{"formula": "monoclinic HfO2", "sg": "P21/c", "case": "N on O's site next to a vacancy of O, on the O site with 4 Hf neighbours at a mean 2.20 Å and the O site with 3 Hf neighbours at a mean 2.08 Å, net spin 1 μB at charge +2 and 0 μB at charge +1, in a metastable form at charge +2", "xc": "HSE06 + one-dimensional multiphonon theory", "remark": "one charge is never the lowest (negative U); the host also self-traps holes; such values missed their lab check badly, and real capture can be far faster", "direct multiphonon hole capture cross-section at 300 K, charge state +1 [cm²]": 6.6e-18, "direct multiphonon hole capture cross-section at 150 K, charge state +1 [cm²]": 8.9e-19, "direct multiphonon hole capture cross-section at 450 K, charge state +1 [cm²]": 1.6e-17, "direct multiphonon rate coefficient for hole capture at T = 300 K into the defect with initial charge q = +1 [cm³/s]": 4.3e-11, "E_a(σ_p) near 300 K, q = +1 before capture [eV]": 0.06}
{"formula": "β-Si3N4", "sg": "P63/m", "case": "B incorporated on the Si sublattice neighboring C incorporated on the Si sublattice, total spin moment of 2 μB in the +1 charge state and 1 μB in the 0 charge state, with a metastable structure in the 0 charge state", "xc": "HSE06 + one-dimensional multiphonon theory", "remark": "such values missed their lab check badly, and real capture can be far faster", "direct multiphonon hole capture cross-section at 300 K, charge state 0 [cm²]": 1.3e-14, "direct multiphonon hole capture cross-section at 150 K, charge state 0 [cm²]": 2e-14, "direct multiphonon hole capture cross-section at 450 K, charge state 0 [cm²]": 1e-14, "direct multiphonon rate coefficient for hole capture at T = 300 K into the defect with initial charge q = 0 [cm³/s]": 1.6e-07, "E_a(σ_p) near 300 K, q = 0 before capture [eV]": -0.02}
{"formula": "monoclinic Ga2O3", "case": "Pb incorporated on the Ga sublattice, 6-fold O-coordinated Ga site, mean distance 2.00 Å, total magnetic moment 0 μB for q = +1 and 1 μB for q = 0", "xc": "DD-r2SCAN + one-dimensional multiphonon theory with HSE06 coupling", "remark": "one charge is never the lowest (negative U); from an extrapolated curve; near or past the s-wave limit, so it only shows fast capture; such values missed their lab check badly, and real capture can be far faster", "electron capture cross-section σ_n at 300 K via direct multiphonon emission, defect charge q = +1 before capture [cm²]": 2.7e-12}
{"formula": "cubic In2O3", "case": "Pd incorporated on the In sublattice, 6-fold O-coordinated In site, mean distance 2.18 Å, total magnetic moment 0 μB for q = +1 and 1 μB for q = 0", "xc": "r2SCAN + one-dimensional multiphonon theory with HSE06 coupling", "remark": "one charge would lose its carrier to a band; the host also self-traps holes; such values missed their lab check badly, and real capture can be far faster", "direct multiphonon hole capture cross-section at 300 K, charge state 0 [cm²]": 1e-17}